| Compound | Case | Method | Remark | Result |
|---|---|---|---|---|
| polar orthorhombic (Pca21) Hf0.25Zr0.75O2 with Ga on 12.5% of the cation sites and compensating vacancies on 3.12% of the O sites | zero external stress, random alloy modelled by one Zr21Hf7Ga4O62 SQS | DFT (LDA) | the polar phase is strongly distorted | average low-frequency dielectric constant at constant strain 38.2; static dielectric tensor component ε11 at fixed strain, with 1 along the long axis a 20.7; static dielectric tensor component ε22 at constant strain 34.2; low-frequency dielectric constant along [001], the polar axis, at constant strain 59.5 |
| w-AlN | vanadium on the Al site, charge -1, spin 3/2, about C1 symmetry, nucleus: Al with 4 N at 1.83 to 1.91 Å, 3.11 Å from the atom with the most spin | DFT-HSE06 | the isotropic part lacks core polarization | ²⁷Al principal hyperfine constant Aii (smallest in magnitude) 5.06 MHz; aluminum-27 A-tensor principal value ranked second by magnitude 6.38 MHz; largest-magnitude principal component of A(²⁷Al) 6.83 MHz |
| reaction AlH(CH3)2* → Al(CH3)2* + H* on Al-terminated γ-TiAl(110) precovered with 17.5 F per nm² | lateral cell area: 1.37 nm² | harmonic transition-state theory on r2SCAN+rVV10//rev-vdW-DF2 | the same calculation in rev-vdW-DF2 missed its lab check on clean surfaces' barriers; the layer has a lower arrangement that the search missed; the barrier may be too high, as the path starts above the reactants' lowest state; the surface itself rearranges; the layer rearranges into a higher form than its reference, and a lower one may exist; the search may have missed a lower arrangement of the layer; may include a further rebuilding of the surface; any barrier to entering the layer is left out; the slab's lower magnetic state isn't used | log10(reaction probability per collision from the gas) at 300 °C, site blocking by the layer ignored -4.4 |
| YF3(010) carrying one additional YF3 formula unit | reaction Y* + F* + CH4(g) → Y(CH3)* + HF(g) at the added Y atom (originally bonded to 6 F), A = 1.66 nm² per surface cell | rev-vdW-DF2//r2SCAN+rVV10 | not checked against measurements | ΔE_uptake of the ligand 2.75 eV |